Rh2Ni2Mg3In (No. 69) (ε_biax = -1.5% in the (100) plane) was studied in r2SCAN, where its maximum first-shell Rh–neighbour separation r_max equals 2.669 Å and its ε_zz (z normal to the (100) plane) equals 1.612 %. NbRh (No. 10) (at 9 GPa) was studied in r2SCAN, where its maximum first-shell Rh–neighbour separation r_max equals 2.870 Å and its dilatation ΔV/V equals -3.574 %.